With r²SCAN+rVV10 shifted to the HSE06 gap, we obtain for CdI2-type magnesium iodide a refractive index in the long-wavelength limit of 2.07, an electronic contribution to the dielectric constant of 4.27, a real refractive index (589 nm) of 2.13, a long-wavelength birefringence of 0.034, a Δn(589 nm) of 0.040 and an Abbe coefficient of 23.